Relaxed structures from a DFT study of these cases:
- an N vacancy with added 2 F near the interface of SiO2 on the polar faces of Al0.25Ga0.75N
- an N vacancy near the interface of SiO2 on the polar faces of Al0.25Ga0.75N

They can include metastable forms and reference structures, such as a clean host or a free molecule. Learned potentials proposed many of the starting structures, and made any amorphous part.

A periodic cell (Al20F2Ga59H6N74O73Si33, charge +1), relaxed in r2SCAN:
267
Lattice="11.4786 0 0 -0.4415 11.4701 0 0.8757 -0.6175 24.9292" pbc="T T T"
N 2.283 8.835 0.448
N 8.476 7.172 0.501
N 4.609 11.058 0.581
N 9.386 4.152 0.682
N 6.227 4.892 0.743
N 3.281 5.715 0.713
N 0.143 6.443 0.698
N 5.407 7.932 0.681
N 1.018 3.391 0.84
N 10.736 9.558 0.842
N 7.769 10.323 0.845
N 1.862 0.41 0.869
N 10.359 1.128 0.926
N 7.21 1.899 0.867
N 4.118 2.693 0.954
Ga 8.016 5.401 1.25
Ga 10.276 7.708 1.226
Ga 4.079 9.297 1.205
Ga 6.776 0.08 1.342
Ga 3.729 0.843 1.295
Ga 11.139 4.696 1.325
Ga 1.904 7.027 1.255
Ga 7.204 8.513 1.301
Al 1.033 10.061 1.272
Al 0.577 1.654 1.448
Ga 9 2.387 1.397
Ga 2.77 3.973 1.413
Al 5.005 6.173 1.366
Al 9.471 10.852 1.431
Ga 5.897 3.168 1.489
N 8.024 5.45 3.242
N 1.96 7.013 3.248
N 10.261 7.721 3.21
N 4.095 9.227 3.22
N 1.087 9.982 3.193
N 6.763 0.087 3.305
N 3.715 0.851 3.283
N 0.613 1.644 3.315
N 8.965 2.404 3.346
N 11.158 4.689 3.275
N 4.995 6.219 3.271
N 7.147 8.484 3.255
N 9.434 10.793 3.309
N 5.9 3.207 3.406
N 2.794 3.997 3.351
Ga 1.933 0.326 3.855
Ga 10.314 1.123 3.919
Ga 4.11 2.657 3.919
Ga 1.017 3.435 3.931
Ga 9.382 4.212 3.911
Al 6.308 4.979 3.909
Al 3.25 5.749 3.892
Ga 0.15 6.481 3.857
Ga 8.502 7.223 3.885
Al 5.413 7.987 3.852
Al 2.368 8.76 3.865
Ga 10.772 9.499 3.854
Ga 7.653 10.268 3.903
Ga 4.562 11.018 3.905
Ga 7.201 1.877 3.951
N 1.924 0.339 5.811
N 6.316 4.977 5.811
N 3.224 5.756 5.798
N 0.171 6.452 5.834
N 8.509 7.252 5.848
N 5.404 8.026 5.771
N 2.392 8.742 5.797
N 10.77 9.512 5.81
N 10.311 1.111 5.863
N 7.188 1.845 5.896
N 4.109 2.656 5.867
N 0.982 3.441 5.867
N 9.433 4.219 5.864
N 7.619 10.302 5.871
N 4.593 11.009 5.907
Al 6.782 0.094 6.444
Ga 3.674 0.861 6.425
Ga 8.981 2.406 6.436
Ga 2.767 3.959 6.43
Al 11.176 4.7 6.437
Al 1.911 6.983 6.395
Ga 10.294 7.741 6.448
Al 4.123 9.237 6.422
Ga 1.05 10.032 6.447
Ga 9.427 10.776 6.434
Ga 0.609 1.622 6.46
Ga 5.889 3.193 6.464
Ga 8.073 5.468 6.502
Ga 5 6.249 6.489
Ga 7.158 8.502 6.495
N 11.182 4.668 8.324
N 1.919 6.964 8.284
N 6.778 0.116 8.374
N 3.668 0.894 8.417
N 0.655 1.565 8.419
N 8.98 2.391 8.363
N 5.861 3.229 8.434
N 2.801 3.898 8.365
N 10.265 7.77 8.402
N 4.163 9.233 8.37
N 1.068 10.103 8.423
N 9.428 10.763 8.38
N 8.03 5.449 8.462
N 5.051 6.255 8.489
N 7.099 8.48 8.481
Ga 4.558 11.055 8.748
Ga 10.307 1.1 8.948
Al 4.115 2.683 8.927
Ga 0.124 6.468 8.933
Ga 2.357 8.742 8.932
Al 1.969 0.366 9.047
Ga 7.215 1.932 8.988
Ga 1.023 3.389 9.015
Ga 9.418 4.179 8.998
Ga 3.25 5.68 8.985
Ga 7.661 10.262 8.99
Al 6.314 4.962 9.108
Ga 8.501 7.246 9.1
Ga 10.777 9.532 9.055
Al 5.382 8.005 9.187
N 4.105 2.735 10.771
N 11.594 6.464 10.847
N 2.283 8.641 10.819
F 5.051 -0.174 10.949
N 10.291 1.111 10.857
N 9.427 4.114 10.914
N 3.195 5.668 10.915
N 7.684 10.267 10.924
N 2.054 0.387 11.047
N 7.277 1.947 10.96
N 0.977 3.284 10.971
N 8.498 7.261 11.045
N 6.333 4.913 11.083
N 10.829 9.579 11.06
N 5.258 8.031 11.219
Al 1.825 6.866 11.32
Al 9.057 2.398 11.542
Ga 5.834 3.092 11.55
Ga 11.186 4.667 11.507
Ga 9.457 10.818 11.521
Ga 7.012 0.194 11.553
Al 0.533 1.524 11.558
Ga 2.721 3.918 11.61
Ga 1.188 10.027 11.552
Ga 3.71 1.175 11.708
Ga 8.17 5.422 11.658
Ga 10.317 7.729 11.728
Ga 7.157 8.512 11.733
Ga 4.954 6.1 11.793
Al 3.623 8.619 12.086
F 2.56 7.219 12.868
O 11.659 0.858 13.139
O 5.035 1.939 13.052
H 2.801 3.755 13.129
O 9.294 2.115 13.232
O 11.422 5.147 13.239
H 10.506 7.871 13.242
O 2.667 9.716 13.187
O 6.812 -0.131 13.269
O 8.731 5.303 13.361
O 7.46 8.904 13.492
O 5.006 6.066 13.631
O 8.988 11.048 13.785
Si 10.268 1.059 13.965
Si 7.415 10.398 14.071
Si 10.121 5.263 14.176
Si 5.227 2.369 14.668
O 6.428 3.49 14.698
Si 3.032 9.427 14.812
O 3.764 7.999 14.852
Si 4.27 6.452 15.022
O 4.144 10.558 14.982
O 3.765 2.885 15.098
O 10.168 3.998 15.173
O 10.148 6.558 15.182
O 3.017 5.417 15.273
O 10.693 1.481 15.46
O 1.192 3.346 15.622
O 6.798 10.504 15.566
O 5.726 1.229 15.687
Si 2.71 3.902 15.802
Si 5.763 -0.367 15.936
O 7.823 5.563 15.898
O 1.825 9.485 15.862
Si 11.12 2.989 15.968
Si 7.188 4.054 16.048
Si 8.997 6.654 16.302
O 5.194 6.521 16.375
O 8.631 8.24 16.521
O 8.203 2.968 16.691
O 10.882 9.67 16.69
O 6.005 4.204 17.156
Si 0.921 9.395 17.221
O 2.998 3.852 17.367
Si 9.433 9.372 17.378
O 4.886 10.648 17.407
O 10.69 3.074 17.535
O 8.534 10.699 17.639
Si 5.671 5.694 17.709
O 9.532 6.177 17.756
Si 9.136 2.936 18.036
O 1.032 7.946 17.972
O 1.417 10.553 18.261
O 6.99 6.22 18.529
O 8.975 1.556 18.835
Si 3.151 4.628 18.757
O 4.452 5.597 18.755
Si 8.507 5.738 18.937
O 9.838 8.888 18.874
Si 5.376 -0.404 18.971
Si 8.47 0.04 18.975
O 8.651 4.124 19.036
O 1.86 5.572 18.98
O 6.895 0.034 19.216
O 4.453 0.915 19.168
Si 1.401 7.081 19.318
Si 1.667 -0.368 19.794
O 3.35 3.437 19.811
O 4.479 9.756 19.827
O 2.057 1.187 20.007
O 2.643 7.834 20.022
Si 3.538 1.87 20.121
Si 9.933 9.818 20.21
O 11.177 10.839 20.21
O 8.969 6.431 20.314
O 11.624 6.89 20.341
O 8.64 10.77 20.283
Si 3.288 9.13 20.739
O 2.154 10.281 20.829
Si 10.216 7.106 21.096
O 10.028 8.696 21.347
O 4.292 1.919 21.546
O 5.779 -0.236 22.072
O 3.649 8.685 22.265
Si 5.229 1.168 22.605
O 10.125 6.454 22.61
O 6.151 8.638 23.147
O 5.344 4.19 23.222
O 1.554 7.307 23.233
O 11.482 4.252 23.283
O 2.744 4.701 23.335
O 6.428 1.938 23.386
O 10.178 1.904 23.383
O 8.773 4.103 23.377
O 7.393 6.25 23.396
O 1.54 0.878 23.495
O 4.671 6.611 23.534
Ga 6.007 10.376 23.506
O 8.193 -0.563 23.567
O 8.723 8.323 23.581
Si 2.688 8.38 23.554
O 10.329 10.343 23.617
O 4.126 0.629 23.749
Ga 7.011 3.721 23.72
Ga 1.177 5.568 23.666
Si 8.949 6.738 23.691
O 1.974 9.855 23.684
Si 10.198 3.452 23.79
Si 4.195 5.076 23.836
Si 6.143 7.237 23.828
Ga 11.272 0.587 23.869
Si 2.702 -0.063 24.035
Si 8.854 9.854 23.999
H 1.922 2.761 24.743
H 11.556 9.034 24.75
H 8.049 1.252 24.77
H 5.095 2.12 24.869

A periodic cell (Al20F2Ga59H6N74O73Si33, charge +1), relaxed in r2SCAN:
267
Lattice="11.4786 0 0 -0.4415 11.4701 0 0.8757 -0.6175 24.9292" pbc="T T T"
N 2.299 8.908 0.431
N 8.498 7.252 0.519
N 4.634 11.134 0.587
N 9.403 4.23 0.688
N 6.243 4.97 0.735
N 3.293 5.792 0.726
N 0.155 6.516 0.712
N 5.431 8.005 0.69
N 1.039 3.473 0.842
N 10.769 9.642 0.84
N 7.801 10.393 0.841
N 1.896 0.488 0.851
N 10.383 1.201 0.925
N 7.229 1.979 0.86
N 4.139 2.773 0.941
Ga 10.301 7.791 1.236
Ga 4.097 9.37 1.199
Ga 6.806 0.159 1.335
Ga 3.758 0.926 1.3
Ga 11.155 4.772 1.337
Ga 8.03 5.476 1.256
Ga 1.919 7.106 1.256
Ga 7.224 8.589 1.311
Al 1.066 10.141 1.274
Al 0.605 1.734 1.439
Ga 9.022 2.465 1.391
Ga 2.789 4.053 1.422
Al 5.022 6.247 1.371
Al 9.5 10.929 1.433
Ga 5.914 3.252 1.486
N 10.285 7.816 3.22
N 4.116 9.32 3.222
N 1.112 10.078 3.196
N 6.788 0.184 3.299
N 3.737 0.954 3.287
N 0.64 1.746 3.311
N 8.987 2.505 3.341
N 11.18 4.785 3.287
N 8.041 5.542 3.251
N 5.013 6.312 3.278
N 1.981 7.111 3.253
N 7.167 8.574 3.262
N 9.461 10.886 3.31
N 5.916 3.307 3.404
N 2.814 4.097 3.359
Ga 1.954 0.425 3.856
Ga 10.336 1.224 3.907
Ga 7.221 1.982 3.941
Ga 4.129 2.765 3.931
Ga 1.041 3.539 3.945
Ga 9.405 4.311 3.92
Al 6.324 5.077 3.921
Al 3.269 5.849 3.906
Ga 0.177 6.577 3.869
Ga 8.525 7.316 3.892
Al 5.432 8.078 3.86
Al 2.39 8.855 3.872
Ga 10.797 9.592 3.86
Ga 7.675 10.362 3.893
Ga 4.585 11.115 3.897
N 1.938 0.452 5.811
N 10.329 1.23 5.848
N 6.326 5.09 5.828
N 3.241 5.876 5.818
N 0.207 6.566 5.848
N 5.424 8.128 5.783
N 2.413 8.853 5.809
N 10.793 9.614 5.819
N 7.207 1.971 5.883
N 4.121 2.786 5.881
N 1.009 3.57 5.886
N 9.463 4.339 5.877
N 8.535 7.354 5.855
N 7.64 10.407 5.854
N 4.614 11.124 5.898
Al 6.813 0.214 6.414
Ga 3.693 0.985 6.41
Ga 0.622 1.75 6.445
Ga 8.998 2.526 6.431
Al 1.938 7.099 6.432
Al 4.147 9.351 6.423
Ga 1.072 10.143 6.449
Ga 9.445 10.895 6.406
Ga 5.906 3.306 6.483
Ga 2.79 4.094 6.479
Al 11.203 4.83 6.47
Ga 8.086 5.573 6.515
Ga 5.008 6.357 6.527
Ga 10.323 7.834 6.457
Ga 7.184 8.608 6.49
N 6.822 0.252 8.318
N 1.954 7.105 8.334
N 9.441 10.899 8.345
N 3.683 1.034 8.386
N 0.661 1.722 8.393
N 8.997 2.528 8.357
N 2.826 4.07 8.431
N 11.214 4.833 8.368
N 10.299 7.858 8.412
N 4.192 9.365 8.366
N 1.078 10.229 8.443
N 5.875 3.352 8.457
N 8.033 5.556 8.475
N 5.047 6.377 8.546
N 7.134 8.592 8.476
Ga 4.598 11.203 8.694
Ga 10.322 1.236 8.924
Al 1.975 0.532 8.992
Ga 7.237 2.052 8.988
Al 4.125 2.811 8.952
Ga 1.04 3.531 9.04
Ga 9.444 4.307 9.012
Ga 0.189 6.618 9.041
Ga 2.4 8.877 8.953
Ga 10.748 9.64 8.991
Ga 7.674 10.394 8.952
Al 6.318 5.084 9.149
Ga 3.247 5.85 9.136
Ga 8.531 7.339 9.097
Al 5.415 8.136 9.187
F 5.231 0.036 10.675
N 10.299 1.249 10.827
N 4.092 2.823 10.796
N 9.475 4.247 10.924
N 2.352 8.877 10.877
N 7.708 10.393 10.878
N 2.008 0.558 10.953
N 7.304 2.079 10.969
N 0.992 3.433 10.992
N 0.237 6.665 10.983
N 8.543 7.329 11.039
N 10.766 9.671 10.988
N 6.315 5.044 11.139
N 3.178 5.89 11.143
N 5.31 8.203 11.2
Ga 1.072 10.217 11.24
Al 0.529 1.665 11.545
Al 9.076 2.528 11.547
Ga 11.234 4.832 11.534
Ga 9.453 10.952 11.469
Ga 7.055 0.32 11.56
Ga 5.823 3.19 11.552
Al 1.911 7.195 11.646
Ga 7.211 8.618 11.644
Ga 3.736 1.172 11.688
Ga 2.738 4.023 11.672
Ga 8.18 5.507 11.69
Ga 10.319 7.854 11.771
Ga 4.974 6.291 11.906
Al 3.815 9.111 12.027
F 3.525 10.777 12.537
O 5.071 1.895 12.981
O 11.625 0.91 13.094
O 6.788 -0.256 13.209
O 9.248 2.108 13.223
H 2.815 3.706 13.163
O 11.385 5.162 13.307
H 10.478 8.013 13.29
O 2.717 8.254 13.265
O 8.682 5.174 13.393
O 7.57 8.835 13.408
O 8.963 11.034 13.721
O 4.969 6.23 13.751
Si 10.228 1.036 13.929
Si 7.425 10.304 14.012
Si 10.067 5.148 14.227
Si 5.13 2.031 14.64
O 4.188 9.702 14.804
O 6.278 3.166 14.92
Si 2.936 8.661 14.902
O 3.615 2.359 15.079
O 3.172 4.886 15.149
O 10.184 3.869 15.208
Si 4.278 6.073 15.208
O 10.027 6.416 15.252
O 5.474 0.693 15.433
O 10.614 1.334 15.456
O 6.747 10.232 15.485
O 3.369 7.338 15.642
O 1.153 3.09 15.684
O 1.677 9.247 15.725
Si 2.711 3.488 15.804
Si 5.177 10.599 15.764
Si 11.072 2.809 16.01
O 7.781 5.219 15.994
Si 7.138 3.72 16.207
Si 8.88 6.392 16.379
O 5.285 6.014 16.486
O 8.438 7.958 16.588
O 10.744 9.365 16.61
O 8.23 2.651 16.73
Si 0.805 9.174 17.119
O 3.085 3.557 17.348
Si 9.31 9.109 17.344
O 4.691 10.322 17.27
O 6.087 3.804 17.443
O 10.677 2.84 17.586
O 8.456 10.469 17.581
O 9.482 5.94 17.814
Si 5.685 5.307 17.904
O 0.984 7.778 17.953
Si 9.134 2.663 18.1
O 1.267 10.39 18.116
Si 3.06 4.364 18.736
O 6.975 5.917 18.706
O 1.791 5.361 18.801
O 9.738 8.646 18.838
Si 4.78 10.886 18.797
Si 8.348 -0.214 18.913
O 8.938 1.281 18.884
O 4.415 5.25 18.887
O 6.758 -0.183 19.011
O 4.352 0.78 18.965
Si 8.523 5.473 19.036
O 8.675 3.857 19.104
Si 1.402 6.867 19.248
Si 1.07 10.829 19.688
O 3.039 3.174 19.8
O 4.285 9.683 19.772
O 2.729 7.504 19.928
Si 3.47 1.642 20.042
O 10.978 10.739 20.029
O 2.06 0.826 20.072
Si 9.815 9.628 20.136
O 8.442 10.464 20.228
O 11.675 6.706 20.346
O 9.04 6.183 20.386
Si 3.167 8.891 20.642
O 1.823 9.791 20.665
Si 10.27 6.959 21.103
O 10.059 8.554 21.293
O 4.374 1.815 21.368
O 5.787 -0.259 22.081
O 3.593 8.582 22.182
Si 5.274 1.185 22.536
O 10.174 6.445 22.67
O 6.155 8.688 23.156
O 6.482 1.978 23.28
O 5.32 4.184 23.263
O 11.52 4.276 23.297
O 2.747 4.808 23.341
O 1.483 7.405 23.287
O 10.185 1.953 23.405
O 8.785 4.14 23.376
O 7.431 6.31 23.409
O 1.562 0.955 23.498
O 4.726 6.641 23.536
Si 2.676 8.437 23.527
Ga 6.043 10.424 23.525
O 8.225 -0.505 23.57
O 8.765 8.385 23.563
O 2.077 9.959 23.611
O 10.363 10.4 23.594
O 4.147 0.766 23.707
Ga 7.021 3.755 23.698
Ga 1.164 5.641 23.679
Si 8.983 6.802 23.709
Si 10.214 3.505 23.797
Si 6.177 7.29 23.838
Ga 11.299 0.645 23.866
Si 4.206 5.132 23.851
Si 2.749 0.033 24.017
Si 8.891 9.914 23.992
H 1.939 2.855 24.745
H 11.585 9.106 24.747
H 8.076 1.333 24.762
H 5.08 2.198 24.854

A periodic cell (Al20F2Ga59H6N74O73Si33, charge +1), relaxed in r2SCAN:
267
Lattice="11.4786 0 0 -0.4415 11.4701 0 0.8757 -0.6175 24.9292" pbc="T T T"
N 8.489 7.18 0.511
N 2.303 8.841 0.481
N 4.628 11.07 0.596
N 9.412 4.161 0.696
N 3.3 5.719 0.739
N 0.167 6.448 0.722
N 5.416 7.943 0.712
N 6.241 4.899 0.761
N 1.889 0.417 0.884
N 10.385 1.133 0.938
N 7.234 1.909 0.878
N 1.044 3.397 0.86
N 10.758 9.562 0.861
N 7.79 10.336 0.862
N 4.14 2.695 0.963
Ga 10.298 7.712 1.245
Ga 4.099 9.312 1.236
Ga 3.753 0.848 1.319
Ga 11.165 4.702 1.348
Ga 8.034 5.405 1.261
Ga 1.927 7.033 1.287
Ga 7.221 8.524 1.318
Al 1.056 10.069 1.295
Ga 6.795 0.09 1.354
Ga 9.028 2.394 1.407
Ga 2.796 3.977 1.435
Al 5.024 6.18 1.393
Al 9.497 10.857 1.444
Al 0.605 1.659 1.465
Ga 5.917 3.174 1.503
N 10.301 7.722 3.232
N 4.13 9.233 3.249
N 1.127 9.982 3.214
N 6.797 0.09 3.318
N 3.75 0.854 3.305
N 0.653 1.646 3.332
N 11.199 4.693 3.298
N 8.057 5.452 3.254
N 5.027 6.224 3.299
N 1.997 7.017 3.277
N 7.181 8.485 3.27
N 9.477 10.795 3.322
N 9.004 2.409 3.356
N 5.931 3.211 3.419
N 2.831 4.003 3.374
Ga 1.97 0.323 3.878
Ga 10.354 1.125 3.932
Ga 4.144 2.66 3.942
Ga 9.421 4.216 3.922
Al 6.343 4.98 3.925
Al 3.284 5.753 3.926
Ga 0.194 6.483 3.888
Ga 8.54 7.225 3.895
Al 5.448 7.992 3.878
Al 2.406 8.762 3.897
Ga 10.815 9.502 3.876
Ga 7.695 10.272 3.906
Ga 4.598 11.021 3.931
Ga 7.237 1.883 3.952
Ga 1.058 3.436 3.952
N 1.971 0.323 5.83
N 6.362 4.974 5.829
N 3.265 5.76 5.84
N 5.451 8.027 5.802
N 2.447 8.736 5.832
N 10.835 9.509 5.834
N 10.364 1.111 5.876
N 7.235 1.85 5.89
N 4.148 2.657 5.889
N 1.037 3.437 5.889
N 9.488 4.223 5.873
N 0.236 6.45 5.874
N 8.561 7.249 5.855
N 7.68 10.3 5.867
N 4.642 11.006 5.932
Al 6.847 0.095 6.436
Ga 3.715 0.859 6.45
Ga 9.026 2.409 6.432
Ga 9.485 10.773 6.443
Ga 0.669 1.615 6.475
Ga 5.934 3.183 6.476
Ga 2.815 3.96 6.468
Al 11.231 4.694 6.456
Ga 8.124 5.465 6.509
Ga 5.048 6.244 6.511
Al 1.97 6.995 6.46
Ga 10.346 7.737 6.457
Ga 7.217 8.507 6.496
Al 4.171 9.236 6.467
Ga 1.118 10.02 6.495
N 6.874 0.116 8.338
N 11.248 4.654 8.345
N 3.713 0.886 8.424
N 0.732 1.551 8.426
N 9.032 2.396 8.353
N 5.91 3.209 8.442
N 2.856 3.908 8.413
N 1.992 6.988 8.382
N 10.329 7.758 8.405
N 4.227 9.235 8.429
N 9.51 10.756 8.39
N 8.089 5.444 8.469
N 5.106 6.243 8.515
N 7.179 8.487 8.474
N 1.163 10.072 8.482
Ga 4.648 11.079 8.739
Ga 10.374 1.116 8.912
Ga 0.17 6.454 8.943
Ga 7.277 1.919 8.997
Al 4.163 2.664 8.953
Ga 9.477 4.168 9.004
Ga 3.314 5.678 9.04
Ga 7.731 10.272 8.991
Al 2.03 0.345 9.11
Ga 1.078 3.364 9.054
Al 6.375 4.936 9.099
Ga 8.566 7.245 9.097
Ga 2.454 8.759 9.096
Ga 10.862 9.511 9.063
Al 5.483 7.999 9.183
F 5.31 0.074 10.664
N 10.357 1.148 10.806
N 4.131 2.697 10.794
N 9.495 4.106 10.919
N 0.17 6.453 10.863
N 7.79 10.284 10.942
N 7.352 1.963 10.967
N 1.025 3.253 11.018
N 3.244 5.681 11.036
N 8.576 7.253 11.037
N 10.914 9.541 11.038
N 2.091 0.343 11.096
N 6.391 4.873 11.054
N 2.422 8.602 11.09
N 5.436 7.986 11.16
Al 1.874 6.872 11.252
Ga 9.597 10.84 11.384
Ga 5.869 3.055 11.546
Ga 11.245 4.65 11.522
Ga 7.136 0.215 11.604
Al 0.57 1.468 11.605
Al 9.115 2.392 11.551
Ga 8.217 5.411 11.612
Ga 3.788 1.061 11.724
Ga 2.779 3.862 11.65
Ga 5.068 6.098 11.727
Ga 10.372 7.731 11.735
Ga 7.283 8.526 11.743
Ga 1.192 10.006 11.809
Al 3.993 8.732 12.111
F 3.996 10.394 12.442
O 11.497 0.607 13.08
O 4.977 1.894 13.056
O 9.273 1.984 13.225
H 2.806 3.717 13.165
O 6.869 -0.055 13.315
O 11.43 5.15 13.254
O 8.718 5.3 13.326
H 10.518 7.86 13.25
O 7.374 8.919 13.518
O 5.085 6.033 13.561
O 1.58 9.747 13.582
Si 10.193 0.931 14.039
O 3.553 8.022 13.991
Si 10.098 5.266 14.148
Si 7.322 10.387 14.192
O 8.874 11.007 14.227
O 6.351 3.435 14.627
Si 5.116 2.346 14.656
Si 2.648 9.348 14.691
Si 4.168 6.545 14.77
O 3.798 10.438 14.94
O 2.909 5.533 15.036
O 3.702 2.989 15.106
O 10.066 3.985 15.119
O 10.131 6.558 15.148
O 10.758 1.506 15.438
O 1.105 3.456 15.575
O 6.47 10.367 15.582
O 5.461 1.131 15.65
Si 2.616 4.043 15.702
O 7.71 5.694 15.752
Si 11.049 3.03 15.94
Si 7.052 4.19 15.911
Si 4.994 10.992 15.884
O 2.029 8.872 16.084
Si 8.933 6.719 16.207
O 4.94 6.822 16.199
O 8.655 8.323 16.41
O 8.025 3.125 16.63
O 11.044 9.522 16.648
O 5.787 4.46 16.899
O 2.832 4.158 17.267
Si 1 9.121 17.317
Si 9.539 9.4 17.263
O 4.548 10.556 17.362
O 8.742 10.806 17.448
O 10.531 3.125 17.489
Si 5.511 5.935 17.515
O 9.405 6.214 17.671
Si 8.96 3.03 17.961
O 0.953 7.717 18.126
O 6.865 6.376 18.343
O 1.513 10.331 18.294
O 4.354 5.781 18.627
O 8.705 1.622 18.69
Si 3.163 4.675 18.736
Si 8.491 0.032 18.77
Si 8.349 5.833 18.841
O 9.834 8.927 18.792
O 6.95 -0.346 18.896
Si 4.928 10.899 18.896
O 8.466 4.213 18.972
O 4.66 0.844 19.23
O 1.877 5.448 19.322
Si 1.35 6.962 19.512
O 3.581 3.364 19.566
Si 1.748 -0.428 19.759
O 2.171 1.141 19.822
O 4.485 9.631 19.823
Si 3.652 1.823 20.034
Si 9.943 9.857 20.127
O 8.72 10.899 20.121
O 8.817 6.517 20.224
O 2.541 7.819 20.178
O 11.255 10.796 20.183
O 11.511 6.809 20.438
Si 3.292 9.108 20.795
O 2.235 10.332 20.876
Si 10.068 7.125 21.067
O 9.921 8.731 21.274
O 4.261 1.929 21.53
O 5.796 -0.221 22.051
O 3.679 8.701 22.323
Si 5.219 1.178 22.581
O 9.998 6.448 22.557
O 5.352 4.213 23.231
O 6.154 8.653 23.181
O 11.464 4.309 23.287
O 1.571 7.313 23.264
O 6.414 1.949 23.373
O 10.216 1.922 23.392
O 8.771 4.095 23.403
O 2.754 4.693 23.364
O 7.366 6.256 23.433
O 1.56 0.88 23.509
Ga 6.011 10.4 23.505
O 8.202 -0.549 23.579
O 4.658 6.627 23.569
O 8.719 8.338 23.603
Si 2.706 8.381 23.598
O 10.338 10.35 23.623
O 4.141 0.621 23.739
Ga 7.01 3.722 23.733
Ga 1.197 5.576 23.689
Si 8.917 6.75 23.711
O 1.977 9.851 23.718
Si 10.21 3.469 23.804
Ga 11.292 0.591 23.882
Si 4.203 5.083 23.864
Si 6.13 7.254 23.863
Si 2.719 -0.064 24.048
Si 8.863 9.869 24.013
H 8.076 1.26 24.781
H 1.952 2.768 24.763
H 11.585 9.035 24.768
H 5.114 2.113 24.877
